DFT results

monoclinic ZrO2 (space group P21/c), Nb on Zr's site next to interstitial O, charge -2, spin 1/2, about C1 symmetry, nucleus: Zr with 7 O at 2.05 to 2.38 Å, 3.42 Å from the atom with the most spin by r2SCAN on HSE06 geometries (remark: hardly checked against measurements for such a metal; the isotropic part lacks core polarization; in a test radical the isotropic part was over 25% off the all-electron value) -> anisotropic component (A∥ − A_iso)/2 of the ⁹¹Zr hyperfine tensor 0.45 MHz